When BGaIn₄N₆ in Cm, #8 is calculated with HSE, the computed lowest direct bandgap is 1.663 eV.